DFT results

At the r2SCAN+rVV10 level, a free-standing (001) film of 6 cation layers cut from polar orthorhombic (Pca21) Hf0.5Zr0.5O2 (polar axis c, Hf and Zr in alternate planes, with 2 HCl taken up on each face per 26 Å² cell, faces named by its polarization as cut) (remark: not checked against measurements; the film left that phase as it relaxed, and what it became depends on the search) shows an average bond length d_avg in cation layer 1 counted from the face on the positive side of the polarization of 2.219 Å, an average bond length d_avg in cation layer 2 counted from the face on the positive side of the polarization of 2.140 Å, an average bond length d_avg in cation layer 3 counted from the face on the positive side of the polarization of 2.140 Å, an average bond length d_avg in cation layer 4 counted from the face on the positive side of the polarization of 2.140 Å, an average bond length d_avg in cation layer 5 counted from the face on the positive side of the polarization of 2.140 Å and an average bond length d_avg in cation layer 6 counted from the face on the positive side of the polarization of 2.219 Å.
According to r2SCAN+rVV10, a substrate-free ZrO2 film 8 cation layers thick, cut parallel to the (100) plane of the tetragonal P42/nmc crystal (ε∥ = +3% (biaxial), both faces clean, (hkl) in the 3.6 × 3.6 × 5.2 Å setting) (remark: not checked against measurements; the film left that phase as it relaxed, and what it became depends on the search) has a layer-averaged bond length for cation layer 1 (layer 1 outermost, both faces averaged) of 2.121 Å, a layer-averaged bond length for cation layer 2 (layer 1 outermost, both faces averaged) of 2.144 Å, a layer-averaged bond length for cation layer 3 (layer 1 outermost, both faces averaged) of 2.118 Å and a layer-averaged bond length for cation layer 4 (layer 1 outermost, both faces averaged) of 2.128 Å.